Calculations on a Ru dopant on an In site (Ru(In)) in zinc-blende indium monophosphide (most stable geometry for each charge state) with DFT-HSE06 yield a one third of the trace of the isotropic elastic dipole tensor, Tr(P)/3, in the +1 charge state with the Fermi energy at the valence-band edge (positive if the defect expands the lattice) of -7.0 eV.
Calculations on a Ge dopant on a Cd site (Ge(Cd)) in sphalerite-type cadmium(II) telluride (most stable geometry for each charge state) with DFT-r2SCAN (remark: not checked against measurements) yield a one third of the trace of the isotropic elastic dipole tensor, Tr(P)/3, in the +1 charge state with the Fermi energy at the valence-band edge (positive if the defect expands the lattice) of 0.9 eV.